Calculated properties

When the transition state for the insertion reaction MoO2Cl2 + GeH2 → MoO2(GeH2Cl)Cl in the gas phase (spin multiplicity 1, reaction step 2/2) is calculated with ωB97X-D3(BJ), the imag. freq. (abs. value) is 50 cm-1 and the Hirshfeld group charge Q of the atoms originating from the first reactant is -0.17 e.
When substitutional K on the Ga site (K_Ga) in alpha-GaN (charge +1, spin 3/2, about Cs symmetry, nucleus: K with 5 N at 2.36 to 3.20 Å, part of the defect, 2.36 Å from the atom with the most spin) is calculated with DD-PBE0 on HSE06 geometries (remark: a state with opposed spins is lower; the ground state is unsure), the quadrupole coupling constant C_Q of ³⁹K is -3.24 MHz and the ∫(ρ↑ − ρ↓) dV over the atom's Voronoi cell is 0.114 electrons.
When an In atom (bonded to 5 O; to 4 O without the defect; 3.13 Å from the defect) at an O vacancy (charge +2; the missing O was bonded to 1 In, 1 Ga and 2 Zn; nearest metals Ga at 2.1 Å, Zn at 2.4 Å, In at 2.6 Å, Zn at 2.8 Å and In at 3.1 Å) in amorphous 2:1:2 indium-gallium-zinc oxide is calculated with LAK on r2SCAN geometries (remark: such values missed their lab check, which had only other elements; a learned potential made the glass; includes a lasting rearrangement of the glass), the indium-115 quadrupolar coupling C_Q is 189 MHz.
We ran r2SCAN molecular dynamics on one impact of a neutral 25 eV H atom on clean Si(100)-p(2×2) with buckled dimers (normal incidence, impact line 1.79 Å from a top Si atom and 0.84 Å from another Si atom 1.4 Å below the top, slab at 0 K) (remark: the pseudopotentials make the closest collision's repulsion too low; one trajectory, not a mean) and found that its kinetic energy of the remaining atoms at the end of the simulation (62 fs) is 5.32 eV, its final ΔE_pot (t = 62 fs) is 4.65 eV and its energy transferred to the surrounding solid, modelled by damping, over the full 62 fs trajectory is 0.05 eV.
When gaseous C4F10 (name: decafluorobutane) is calculated with binary-encounter-Bethe (BEB) theory on G0W0 levels//ωB97X-D3(BJ) (remark: not checked against measurements), the ⟨σ_ion v⟩ for Maxwellian electrons at kT_e = 2 eV is 2.5e-17 m³/s, the ⟨σ_ion v⟩ for Maxwellian electrons at kT_e = 3 eV is 4.8e-16 m³/s, the ⟨σ_ion v⟩ for Maxwellian electrons at kT_e = 5 eV is 6.5e-15 m³/s and the ⟨σ_ion v⟩ for Maxwellian electrons at kT_e = 10 eV is 5.9e-14 m³/s.
When the Ta-containing symmetric tilt CSL boundary Σ13 (510)[001] in fcc-Cu (on Cu sites, solute coverage 3.07 atoms/nm²) is calculated with r2SCAN + Landauer transport (remark: this method missed its lab check on pure metals' clean boundaries; may not be converged), the solute-induced increase in specific grain boundary resistance is 0.345 fΩ m², the Sharvin-corrected specific resistance is 0.457 fΩ m², the average probability of electron reflection is 34.0 % and the specific Landauer conductance (per unit area) is 0.7451 ×10¹⁵ S/m².
When Pb single atom on a free-standing 1H-MoS2 monolayer with a single O-for-S substitution in the top S layer (adatom arriving from the upper side, at its relaxed position, 81-atom periodic layer) is calculated with HSE06+rVV10 on r2SCAN+rVV10 geometries, the top filled electronic level, measured from the vacuum level on the side where the atom sits is -4.44 eV and the lowest unoccupied molecular orbital (LUMO) energy with respect to the vacuum on the atom's side of the sheet is -4.11 eV.
We ran HSE06 on interstitial O in amorphous In-Ga oxide (In:Ga = 1:5) (at a site where it rests at charge 0 as a peroxide ion, with O bonded to Ga at 1.97 Å, Ga at 2.01 Å, and O bonded to Ga at 1.92 Å, Ga at 2.02 Å) (remark: a learned potential made the glass; not checked against measurements, and a related check on crystals missed; a single hole may be bound too weakly; one site in one model; includes a lasting rearrangement of the glass; a lower form of another sort isn't counted) and found that its trap depth E_c − E_t (-1/-2) is 2.34 eV and its trap level E_t − E_v (-1/-2) is 0.69 eV.
We ran HSE06-D3(BJ)//r2SCAN+rVV10 on the reaction AsH2C(CH3)3(g) + CH3* → AsHC(CH3)3* + CH4(g) (exchange with a surface group; the molecule's H atom bonds to the surface group's C atom, and the rest of the molecule stays on the surface) at a surface Ga atom on otherwise clean GaAs(001)-c(4×4)α (a neighbouring As bears H, the dimer is the middle one of its block, 1.28 nm² cell) (remark: not checked against measurements) and found that its activation barrier relative to the adsorbed state is 1.61 eV, its E_TS relative to separated reactants is 0.44 eV and its barrier for the back reaction of the adsorbed products is 0.93 eV.
When a gain peak (mostly the N-C stretch of CH3 bonded to N) in the infrared difference spectrum (after less before, reacting groups only, field normal to the surface, 20 cm-1 line width) of the step NMe2* → NMe* + CH3* (earlier: NMe2 is adsorbed alone) on clean Mo(110) (1.1 nm² surface cell) is calculated with r2SCAN+rVV10 (remark: such values missed their lab check in r2SCAN+rVV10; the product may have lower forms), the harmonic frequency ω is 1072 cm-1.
When the ligand transfer F* + TiCl4 → Cl* + TiFCl3, which hands Cl to a top Ga atom (originally bonded to 3 F and 2 O; already with 2 Cl in place of as many F) on fluorinated β-Ga2O3(010), with 11.6 F per nm² (1.37 nm² cell) is calculated with rev-vdW-DF2//r2SCAN+rVV10 (remark: not checked against measurements; the ligand ends on another atom; the surface is metastable, as it has a lower form), the energy of reaction between the separated reactants and the separated products is -0.54 eV.
When an O atom (bonded to 2 In and 1 Ga at 1.81 to 2.08 Å) in indium gallium oxide (amorphous, 1 In per 2 Ga) (defect-free, melt-quenched sample 3) is calculated with r2SCAN (remark: such values missed their lab check; a learned potential made the glass), the C_Q (e²qQ/h) of ¹⁷O is 5.54 MHz and the EFG tensor asymmetry is 0.20.
We ran r2SCAN on As on B's site next to C on As's site in cubic BAs (space group F-43m) (charge -1) (remark: such values missed their lab check; one k-point can split like atoms by about 0.3 eV) and found that its initial-state As 3d core-level binding energy shift relative to the pristine crystal for an atom 3.9 Å from the defect center (higher value of 2 inequivalent site types at that distance) is -0.47 eV.
When an F atom (bonded to Cl, and to Ti of the surface; one of 2 alike) of intact adsorbed ClF3 on bare anatase TiO2(101) (coverage 0.86 per nm²) is calculated with HSE06 ΔSCF on r2SCAN+rVV10 geometries (remark: not checked against measurements; at best metastable, as a reacted form is lower; less sure, as electrons probably drifted into a level that the hole pulls down), the gas-phase-referenced F 1s CLS (ClF3, F bonded to Cl, F–Cl 1.71 Å) is -1.69 eV.
When substitutional Cr on the Al site (Cr_Al) in wurtzite AlN (spin-polarized, total moment 3 μB at charge state 0 and 4 μB at charge state -1) is calculated with r2SCAN (remark: such energies were too low in their lab check), the vertical emission energy for radiative capture of an electron by the defect in charge state 0 is 0.88 eV, the vertical optical transition energy for electron ionization at q = -1 is 2.36 eV, the vertical luminescence energy for valence-band hole capture, initial defect charge -1 is 2.55 eV and the E_opt (vertical), hole photoionization to the valence band from charge 0 is 4.03 eV.
When an O atom (bonded to 2 In and 2 Zn; 2.59 Å from the defect) at an O vacancy with one H 2.9 Å away (charge -1; as H on metal; the missing O was bonded to 1 In and 2 Ga; the metals nearest to the vacant site are Ga at 1.4 Å, Ga at 1.6 Å, In at 2.2 Å, Ga at 2.8 Å and Ga at 3.5 Å) in amorphous 2:3:1 indium-gallium-zinc oxide is calculated with LAK on r2SCAN geometries (remark: such values missed their lab check; a learned potential made the glass; metals trap two of the electrons, and in HSE06 such forms are almost never as stable as charge +1), the C_Q (e²qQ/h) of ¹⁷O is 1.19 MHz.
We ran r2SCAN ΔSCF on r2SCAN+rVV10 geometries on a surface N atom (bonded to 5 Ti, and to Ta of the adsorbate; level with the adsorbate-free surface's top heavy atom) beside the adsorbed product of the step TaCl5 → TaCl4* + Cl* on clean TiN(100) (at a coverage of 0.86/nm²) (remark: its lab check passed, but had no case like this; the product may have lower forms) and found that its N 1s core-level binding energy relative to E_F (calibrated against one experimental peak) is 398.08 eV, its XPS chemical shift of N 1s from the substrate component is 0.86 eV, its initial-state contribution to the substrate-referenced nitrogen 1s binding-energy shift is 0.78 eV and its ΔBE_final(N 1s) vs. substrate peak is 0.08 eV.
We ran r2SCAN on Al3Ni (space group Pnma, orthorhombic) (cementite-type structure, axes c < a < b, in shear on (010) along [001], other stresses relaxed) and found that its shear-induced dilatation at 17.5% shear strain is 1.7 % and its shear-induced dilatation at 21% shear strain is 2.3 %.
When the gas-phase addition pathway from OsO4 + HI to OsO3(OH)I is calculated with r2SCAN-D4//ωB97X-D3(BJ) (remark: not checked against measurements), the H(TS) − H(separated reactants) at 298 K on the singlet (S = 0) surface is 60.3 kJ/mol.
When the etch step *Ta + *OH + HCl(g) → *Ta-Cl + H2O(g) (HCl turning OH into H2O) on OH-covered amorphous Ta2O5 (4.7 nm⁻²) (1.27 nm² supercell) is calculated with RPBE//r2SCAN+rVV10 (remark: not checked against measurements; a barrierless path may exist; a higher saddle may lie on the way; one patch of a glass that a learned potential made; the saddle covers only a later part of the step; the surface is metastable, as it has a lower form), the energy barrier from the start of the reaction path is 0.48 eV and the transition state energy with respect to the separated reactants is 0.09 eV.
When an extra Au atom in fluorosilicate glass (SiOF) with 7% F (charge +1, Fermi level at mid-gap, mean over cells' lowest sites) is calculated with PBEsol on r2SCAN geometries (remark: not checked against measurements; the glass is a bond-switching model), the solution energy relative to bulk Au is 3.27 eV and the dissolution energy with respect to a free Au atom is -0.46 eV.
We ran B3LYP-D4/C-PCM on the aqueous oxidation of the Si-P bond of SiH2(OH)-PH2 (a cluster model of phosphorus-doped silicon) by peracetic acid with HF (stepwise oxidation mechanism, with 3 additional explicit waters, etchant as a preformed complex at 1 M) (remark: this method missed its lab check; a lower path may exist) and found that its Gibbs free energy at 25 °C of the upper point relative to the lower point (points taken from the ωB97M-V barrier) is 75.2 kJ/mol.
When substitutional Pt on the In site (Pt_In) in zinc-blende InP (space group F-43m, cubic) (ground-state structure at each charge state q) is calculated with r2SCAN (remark: the spin is unsure), the V_rel (q = -1, E_F = VBM) is -14.1 Å^3, the relaxation volume (charge state -1, electron reservoir at the CBM) is -27.8 Å^3, the (dE_f/dε_∥)_min over orientations, (001) biaxial strain, tension positive, q = -1, E_F = E_VBM is 17 meV/%, the maximum dE_f/dε over defect orientations for biaxial tensile strain in the (001) plane, q = -1, E_F at the VBM is 73 meV/%, the lowest slope of formation energy vs. tensile strain among defect orientations, uniaxial stress along [110], charge -1, Fermi level at the valence band maximum is -24 meV/% and the upper limit over orientations of the formation energy vs. tensile strain slope, uniaxial stress along [110], charge -1, Fermi energy at the valence band edge is 41 meV/%.
We ran HISS on substitutional P on the S site (P_S) in sphalerite (ZnS) (spin-polarized, total moment 0 μB at charge state +3 and 1 μB at charge state +2) (remark: it has rearranged away from the named sites; one charge is never the lowest (negative U); this method missed its lab check) and found that its trap level E_t − E_v (+3/+2) is 0.33 eV and its trap depth E_c − E_t (+3/+2) is 3.59 eV.